DFT results

Q: What does rSCAN give for CsAu in Pm$\bar{3}$m ((001)-plane biaxial strain: +0.5%)?
A: The elastic strain energy is 0.111 meV per atom and the half-trace of the in-plane stress tensor (compression negative) is 0.115 GPa.

Q: What does revPBE give for cubic BAs ((001)-plane biaxial strain: +3%)?
A: The calculated E$_{g}$^dir is 2.773 eV.
In experiments on unstrained BAs (F-43m), the smallest direct gap is 4.12 eV (298 K, ellipsometry).